First-principles data

SrV2O5 (Cccm)
functional: r2SCAN+U
largest atomic magnetic moment: 1.49 Bohr magnetons
saturation magnetization: 0.19 T
E(lowest non-FM order) − E(FM): 1 meV per magnetic atom

Ir<sub>3</sub>TiO<sub>8</sub> (Immm, orthorhombic)
functional: r2SCAN meta-GGA
G-modulus: 99.4 GPa
Young's modulus: 267 GPa

TbSb<sub>2</sub> (P4/nmm, tetragonal)
functional: r2SCAN+rVV10
remark: 4f moments left out
total magnetic moment per atom: 0.00 μB/atom

Cr<sub>2</sub>SrLi<sub>2</sub>Se<sub>5</sub> (C2/m, monoclinic)
functional: r2SCAN meta-GGA
computed direct band gap: 1.33 eV